r2SCAN predicts that a neutral Fe vacancy (next to 10 Fe and 4 Pd) in MnFe5Pd2 (#47) (32-atom supercell) has a density of electronic states g(E) within roughly 0.4 eV on either side of the Fermi level of 0.673 states/eV per atom, a spin polarisation of the electronic states near the Fermi level of -60.25 %, a total magnetization of the cell of 74.66 μ_B and a maximum spin magnetic moment on a single atom of 3.908 μ_B.
HSE06 predicts that neutral antisite Nb on the K sublattice (site 2 of 2) in K3TiNb2O9 (#164) (30-atom supercell) has a density of electronic states g(E) within roughly 0.4 eV on either side of the Fermi level of 0.006 states/eV per atom.
PBEsol gives Ag7Cu2 (#12) (remark: doubtful) a density of electronic states g(E) within roughly 0.4 eV on either side of the Fermi level of 0.257 states/eV per atom.
r2SCAN predicts that Si replacing Ni (site 2 of 2) in CaNi4O8 (#166) (on 1 of 8 sublattice sites) has a density of electronic states g(E) within roughly 0.4 eV on either side of the Fermi level of 0.277 states/eV per atom, a spin polarisation of the electronic states near the Fermi level of 12.69 %, a total magnetization of the cell of 3.707 μ_B and a maximum spin magnetic moment on a single atom of 1.675 μ_B.
r2SCAN gives a neutral Si vacancy (site 3 of 4) in Ir3RhSi4 (#6) (32-atom supercell) a density of electronic states g(E) within roughly 0.4 eV on either side of the Fermi level of 0.419 states/eV per atom.
LDA (VWN) predicts that LaYAl2 (#139) has a density of electronic states g(E) within roughly 0.4 eV on either side of the Fermi level of 0.504 states/eV per atom.
r2SCAN gives a neutral Pd interstitial in Ir2PdZn4 (I4/mmm) (28-atom cell) a density of electronic states g(E) within roughly 0.4 eV on either side of the Fermi level of 0.257 states/eV per atom.
WC gives Re replacing Al in Ta2AlC MAX phase (#194) (on 1 of 8 sublattice sites) a density of electronic states g(E) within roughly 0.4 eV on either side of the Fermi level of 0.388 states/eV per atom.
rev-vdW-DF2 gives a neutral P vacancy (next to 3 Cu) in Ca2AuCuP2 (#187) (24-atom supercell) a density of electronic states g(E) within roughly 0.4 eV on either side of the Fermi level of 0.329 states/eV per atom.
PBEsol predicts that V3Ag2 (#69) (remark: doubtful: it relaxed to a cell whose proportions differ from the given one's by over 8%) has a density of electronic states g(E) within roughly 0.4 eV on either side of the Fermi level of 0.829 states/eV per atom.
r²SCAN+rVV10 gives Br substituting for Te (next to 2 Mo and 1 Re) in Mo2VReTe8 (Pmm2) (6.25% Br) a density of electronic states g(E) within roughly 0.4 eV on either side of the Fermi level of 0.321 states/eV per atom, a spin polarisation of the electronic states near the Fermi level of -23.82 %, a total magnetization of the cell of 2.425 μ_B and a maximum spin magnetic moment on a single atom of 1.262 μ_B.
r2SCAN predicts that V9ZnSi17 (#5) has a density of electronic states g(E) within roughly 0.4 eV on either side of the Fermi level of 0.430 states/eV per atom.
HISS predicts that Ga3BNAs3 (P1) has a density of electronic states g(E) within roughly 0.4 eV on either side of the Fermi level of 0.023 states/eV per atom.
HSE06 predicts that Al replacing Ga in Ba2GaBi5 (#107) (on 1 of 4 sublattice sites) (remark: doubtful) has a density of electronic states g(E) within roughly 0.4 eV on either side of the Fermi level of 0.439 states/eV per atom.
r²SCAN-L gives Bi replacing Cd (4-fold site) in NaCd4As3 (#166) (on 1 of 16 sublattice sites) a density of electronic states g(E) within roughly 0.4 eV on either side of the Fermi level of 0.150 states/eV per atom.
HSE06 gives Cu replacing In in TiAl3-type Pd3In (#139) (on 1 of 8 sublattice sites) a density of electronic states g(E) within roughly 0.4 eV on either side of the Fermi level of 0.350 states/eV per atom.